Computed values

crystal & symmetry & system & measured & theory & remark & result \\
\hline
TaMoCo$_6$ & P4/mmm & Re substitutional on Mo, 1 in 4 & - & rSCAN & - & mean density of states in a window of roughly ±0.4 eV centred on E$_F$ 0.585 states/eV per atom; spin polarization near E$_F$ -22.62 %; total magnetization of the cell 9.978 Bohr magnetons; largest local magnetic moment (spin contribution) 0.654 Bohr magnetons \\
marcasite FeTe$_2$ & - & (010)-oriented surface, 9.2 Å film & - & DFT (PBE) & doubtful & mean density of states in a window of roughly ±0.2 eV centred on E$_F$ 0.883 states/eV per atom \\
LaFeSi & P4/nmm & (100) surface, 4.0 Å film & - & revPBE & doubtful: it includes the strain energy of another functional's geometry & γ$_{surf}$ 1.22 J/m² \\
W & Im-3m & (110) surface, 6.7 Å film & work function 5.25 eV ((110) face, clean surface) & DFT (PBEsol) & - & work function φ 4.93 eV \\
ScInF6 & R-3 & - & - & revPBE & - & computed electronic band gap 6.20 eV \\
TiO2 & Pnma & (001) surface, 4.5 Å film & TiO2 (phase not stated): electron affinity 4.1 eV & DFT (PBEsol) & - & electron affinity (EA) 4.17 eV \\
ordered Cd$_{0.5}$Zn$_{0.5}$O & P3m1 & (11$\bar{2}$0)-oriented surface, 5.2 Å film & - & DFT (PBE) & - & electron affinity (EA) 4.69 eV \\
Ir$_2$P & - & (111) thin film, about 10 Å thick, with Ni for the outermost Ir & - & DFT (PBE) & - & mean density of states in a window of roughly ±0.2 eV centred on E$_F$ 0.411 states/eV per atom \\
Cd2ZnTe3 & P3m1 & Ga substituting for Zn, 1 in 4 & - & DFT (PBE) & doubtful: the moment doesn't fit the electron count, so bands are partly filled on this k-mesh & total magnetization of the cell 0.666 Bohr magnetons; largest local magnetic moment (spin contribution) 0.137 Bohr magnetons \\
GaAl$_2$P$_3$ & P3m1 & (11$\bar{2}$0)-oriented surface, 3.9 Å film & - & HSE06@PBE & - & computed E$_g$^dir 3.031 eV \\
TiMoSe$_4$ & P$\bar{6}$m2 & vanadium substitutional on Mo, 1 in 4 & - & r²SCAN+D3(BJ) & - & mean density of states in a window of roughly ±0.4 eV centred on E$_F$ 0.389 states/eV per atom \\
ZB GaAs & - & (110)-oriented surface, 4.1 Å film & bulk GaAs (zincblende, F-43m): band gap 1.4 eV & DFT (PBE) & - & computed electronic band gap 1.49 eV \\
K$_2$O & P$\bar{3}$ & (0001)-oriented surface, 4.5 Å film & - & SevenNet-0 (machine-learned potential) & - & γ$_{surf}$ -0.07 J/m² \\
Bi$_4$O$_4$IBr$_3$ & Pm & - & - & SevenNet-0 (machine-learned potential) & - & heat of formation -1.08 eV atom⁻¹ \\
wurtzite CuCl & P6$_3$mc & (11$\bar{2}$0)-oriented surface, 5.7 Å film & - & DFT-LDA & doubtful: it includes the strain energy of another functional's geometry & γ$_{surf}$ 0.14 J/m² \\
LiGaAsI & R3m & neutral vacancy on the As sublattice, 28-atom cell & - & DFT (PBE) & doubtful & total magnetization of the cell 0.328 Bohr magnetons; largest local magnetic moment (spin contribution) 0.033 Bohr magnetons \\